Computed values

| crystal | space group | system | method | result |
|---|---|---|---|---|
| Cs2EuSnCl6 | Fm-3m | 119Sn Mössbauer spectrum | r2SCAN+rVV10 | δIS (Sn, rel. to CaSnO3 or SnO2) 4.41 mm/s; quadrupole splitting (QS) at the Sn site 0.00 mm/s |
| La6PtSn2 | P-62m | 119Sn Mössbauer parameters | r2SCAN | δIS (Sn, rel. to CaSnO3 or SnO2) 1.88 mm/s |
| La5Sn3S | P63/mcm | 119Sn Mössbauer spectrum | r2SCAN | δIS (Sn, rel. to CaSnO3 or SnO2) 1.90 mm/s; quadrupole splitting (QS) at the Sn site -0.88 mm/s; EFG Vzz (Sn) 10.6 ×10²¹ V/m²; EFG asymmetry (Sn) 0.16 |
| Zn2Ga3Sn | Cmcm | 119Sn Mössbauer parameters | r2SCAN | δIS (Sn, rel. to CaSnO3 or SnO2) 2.63 mm/s; quadrupole splitting (QS) at the Sn site 0.71 mm/s; EFG Vzz (Sn) -7.86 ×10²¹ V/m²; EFG asymmetry (Sn) 0.78 |
| Cu2TiSn | Pmmn | 119Sn Mössbauer parameters | r2SCAN | δIS (Sn, rel. to CaSnO3 or SnO2) 1.54 mm/s; quadrupole splitting (QS) at the Sn site -1.03 mm/s; EFG Vzz (Sn) 11.6 ×10²¹ V/m²; EFG asymmetry (Sn) 0.69 |
| TiIrCuSn | F-43m | 119Sn Mössbauer parameters | r2SCAN | δIS (Sn, rel. to CaSnO3 or SnO2) 1.12 mm/s; quadrupole splitting (QS) at the Sn site 0.00 mm/s |
| ThCoSn | P-62m | 119Sn Mössbauer parameters | r2SCAN | δIS (Sn, rel. to CaSnO3 or SnO2) 1.71 mm/s; quadrupole splitting (QS) at the Sn site -0.67 mm/s; EFG Vzz (Sn) 7.85 ×10²¹ V/m²; EFG asymmetry (Sn) 0.40 |
| MgSn3 | P63/mmc | 119Sn Mössbauer parameters | r2SCAN | δIS (Sn, rel. to CaSnO3 or SnO2) 2.76 mm/s; quadrupole splitting (QS) at the Sn site 0.30 mm/s; EFG Vzz (Sn) -3.57 ×10²¹ V/m²; EFG asymmetry (Sn) 0.29 |
| La2SnBr8 | C2/m | 119Sn Mössbauer spectrum | r2SCAN+rVV10 | δIS (Sn, rel. to CaSnO3 or SnO2) 4.24 mm/s; quadrupole splitting (QS) at the Sn site -0.51 mm/s; EFG Vzz (Sn) 6.13 ×10²¹ V/m²; EFG asymmetry (Sn) 0.17 |
| La6Sn2Ge | Amm2 | 119Sn Mössbauer parameters | r2SCAN | δIS (Sn, rel. to CaSnO3 or SnO2) 1.87 mm/s; quadrupole splitting (QS) at the Sn site -0.34 mm/s; EFG Vzz (Sn) 3.60 ×10²¹ V/m²; EFG asymmetry (Sn) 0.94 |
| Ga12Al6Sn | R-3m | 119Sn Mössbauer parameters | r2SCAN | δIS (Sn, rel. to CaSnO3 or SnO2) 2.23 mm/s; quadrupole splitting (QS) at the Sn site 0.03 mm/s |
| Pt2TlSn | Pmmn | 119Sn Mössbauer parameters | r2SCAN | δIS (Sn, rel. to CaSnO3 or SnO2) 1.71 mm/s; quadrupole splitting (QS) at the Sn site -0.66 mm/s; EFG Vzz (Sn) 7.96 ×10²¹ V/m²; EFG asymmetry (Sn) 0.20 |
| Ni8Al2Sn | C2/m | 119Sn Mössbauer parameters | r2SCAN | δIS (Sn, rel. to CaSnO3 or SnO2) 1.31 mm/s; quadrupole splitting (QS) at the Sn site 0.41 mm/s; EFG Vzz (Sn) -4.91 ×10²¹ V/m²; EFG asymmetry (Sn) 0.03 |
| BaCuSnAs2 | C2/m | 119Sn Mössbauer parameters | r2SCAN+rVV10 | δIS (Sn, rel. to CaSnO3 or SnO2) 2.38 mm/s; quadrupole splitting (QS) at the Sn site 1.29 mm/s; EFG Vzz (Sn) -14.1 ×10²¹ V/m²; EFG asymmetry (Sn) 0.80 |
| Hf6MnSn2 | P-62m | 119Sn Mössbauer parameters | r2SCAN | δIS (Sn, rel. to CaSnO3 or SnO2) 1.63 mm/s; quadrupole splitting (QS) at the Sn site -0.65 mm/s; EFG Vzz (Sn) 7.87 ×10²¹ V/m²; EFG asymmetry (Sn) 0.00 |
| La2Pt4In3Sn | P-4m2 | 119Sn Mössbauer spectrum | r2SCAN | δIS (Sn, rel. to CaSnO3 or SnO2) 1.63 mm/s; quadrupole splitting (QS) at the Sn site 0.34 mm/s; EFG Vzz (Sn) -4.07 ×10²¹ V/m²; EFG asymmetry (Sn) 0.00 |
| yellow-phase rubidium tin iodide | Pnma | 119Sn Mössbauer parameters | r2SCAN+rVV10 | δIS (Sn, rel. to CaSnO3 or SnO2) 4.01 mm/s; quadrupole splitting (QS) at the Sn site 0.41 mm/s; EFG Vzz (Sn) -4.79 ×10²¹ V/m²; EFG asymmetry (Sn) 0.35 |
| Ba2SnTaO6 | I4/m | 119Sn Mössbauer parameters | r2SCAN | δIS (Sn, rel. to CaSnO3 or SnO2) 2.44 mm/s; quadrupole splitting (QS) at the Sn site -0.03 mm/s; EFG Vzz (Sn) 0.42 ×10²¹ V/m²; EFG asymmetry (Sn) 0.00 |
| BaMgAuSn2 | I-4m2 | 119Sn Mössbauer parameters | r2SCAN | δIS (Sn, rel. to CaSnO3 or SnO2) 1.96 mm/s; quadrupole splitting (QS) at the Sn site 1.29 mm/s; EFG Vzz (Sn) -15.2 ×10²¹ V/m²; EFG asymmetry (Sn) 0.39 |
| SrSn2Ge2 | P-3m1 | 119Sn Mössbauer parameters | r2SCAN | δIS (Sn, rel. to CaSnO3 or SnO2) 2.50 mm/s; quadrupole splitting (QS) at the Sn site 0.40 mm/s; EFG Vzz (Sn) -4.81 ×10²¹ V/m²; EFG asymmetry (Sn) 0.00 |
| Y4RuSn | C2/c | 119Sn Mössbauer parameters | r2SCAN | δIS (Sn, rel. to CaSnO3 or SnO2) 1.81 mm/s; quadrupole splitting (QS) at the Sn site -1.18 mm/s; EFG Vzz (Sn) 14.2 ×10²¹ V/m²; EFG asymmetry (Sn) 0.07 |
| Cs2SnH4F10 | P21/c | 119Sn Mössbauer parameters | r2SCAN | δIS (Sn, rel. to CaSnO3 or SnO2) -0.26 mm/s; quadrupole splitting (QS) at the Sn site 0.43 mm/s; EFG Vzz (Sn) -5.12 ×10²¹ V/m²; EFG asymmetry (Sn) 0.21 |
| Sr5SnGe2 | I4/mcm | 119Sn Mössbauer spectrum | r2SCAN | δIS (Sn, rel. to CaSnO3 or SnO2) 1.84 mm/s; quadrupole splitting (QS) at the Sn site 0.11 mm/s; EFG Vzz (Sn) -1.38 ×10²¹ V/m²; EFG asymmetry (Sn) 0.00 |
| Tb3CuSnS7 | P63 | 119Sn Mössbauer parameters | r2SCAN | δIS (Sn, rel. to CaSnO3 or SnO2) 1.37 mm/s; quadrupole splitting (QS) at the Sn site 0.26 mm/s; EFG Vzz (Sn) -3.14 ×10²¹ V/m²; EFG asymmetry (Sn) 0.00 |
| Ag2AlSnSe4 | I-4 | 119Sn Mössbauer parameters | r2SCAN+rVV10 | δIS (Sn, rel. to CaSnO3 or SnO2) 2.99 mm/s; quadrupole splitting (QS) at the Sn site 0.16 mm/s; EFG Vzz (Sn) -1.98 ×10²¹ V/m²; EFG asymmetry (Sn) 0.00 |
| Cd2Sn2Sb3P | C2 | 119Sn Mössbauer parameters | r2SCAN+rVV10 | δIS (Sn, rel. to CaSnO3 or SnO2) 1.90 mm/s; quadrupole splitting (QS) at the Sn site 0.19 mm/s; EFG Vzz (Sn) -2.17 ×10²¹ V/m²; EFG asymmetry (Sn) 0.62 |
| Mg3Ru2PdSn3 | P-62m | 119Sn Mössbauer parameters | r2SCAN | δIS (Sn, rel. to CaSnO3 or SnO2) 1.64 mm/s; quadrupole splitting (QS) at the Sn site -0.88 mm/s; EFG Vzz (Sn) 10.4 ×10²¹ V/m²; EFG asymmetry (Sn) 0.29 |
| Ni8Sn2Sb | Immm | 119Sn Mössbauer parameters | r2SCAN | δIS (Sn, rel. to CaSnO3 or SnO2) 1.48 mm/s; quadrupole splitting (QS) at the Sn site 0.73 mm/s; EFG Vzz (Sn) -8.75 ×10²¹ V/m²; EFG asymmetry (Sn) 0.15 |
| La2AgSnSe5 | Cmc21 | 119Sn Mössbauer parameters | r2SCAN+rVV10 | δIS (Sn, rel. to CaSnO3 or SnO2) 2.94 mm/s; quadrupole splitting (QS) at the Sn site 0.41 mm/s; EFG Vzz (Sn) -4.91 ×10²¹ V/m²; EFG asymmetry (Sn) 0.03 |
| La3IrGa3Sn2 | P-62m | 119Sn Mössbauer parameters | r2SCAN | δIS (Sn, rel. to CaSnO3 or SnO2) 2.02 mm/s; quadrupole splitting (QS) at the Sn site 1.89 mm/s; EFG Vzz (Sn) -22.8 ×10²¹ V/m²; EFG asymmetry (Sn) 0.00 |
| ScTi2SnC | P4/mmm | 119Sn Mössbauer parameters | r2SCAN | δIS (Sn, rel. to CaSnO3 or SnO2) 1.59 mm/s; quadrupole splitting (QS) at the Sn site -0.35 mm/s; EFG Vzz (Sn) 4.21 ×10²¹ V/m² |
| Sc2Zn2Sn | P4/mbm | 119Sn Mössbauer spectrum | r2SCAN | δIS (Sn, rel. to CaSnO3 or SnO2) 1.60 mm/s; quadrupole splitting (QS) at the Sn site 0.36 mm/s; EFG Vzz (Sn) -4.36 ×10²¹ V/m²; EFG asymmetry (Sn) 0.00 |